Simulation summary

CrPt₁₂Zn₃ (P4/mmm) | LDA (VWN) | magnetization M 0.13 μB/atom
Cr₂NiCu (P4/mmm) | r2SCAN | magnetization M 0.00 μB/atom
Pt₅NiZn₄ (P4/mmm) | revTPSS | magnetization M 0.10 μB/atom
MoCoPt6 (P4/mmm) | r2SCAN (remark: not the ground state) | magnetization M 0.00 μB/atom
Mn₃Co₄Al (Cmmm), +1.5% biaxial strain parallel to (001) | r2SCAN | magnetization M 1.52 μB/atom
RaCrS₂ (P4/nmm), +4.5% (001) biaxial strain, out-of-plane dimension fixed | PBEsol | magnetization M 1.00 μB/atom
Fe6SnSi (P4/mmm), +3.6% uniaxial strain along [110], other dimensions held | PBEsol | magnetization M 1.45 μB/atom
ZnVAlO4 (Imma), spins alternating (110) planes | PBEsol | magnetization M 0.00 μB/atom
MnNi₆Ga (P4/mmm), -2.4% uniaxial deformation along [001] | rMS-RPBEl | magnetization M 0.75 μB/atom
Mo₃Co₃Pt₂ (Pmm2) | AM05+SOC | magnetization M 0.55 μB/atom
Mn₄Fe₂PbSi (P4̄m2) | r2SCAN | magnetization M 1.93 μB/atom
Fe₇RhNi₂ (P3m1) | PBEsol (remark: doubtful) | magnetization M 0.47 μB/atom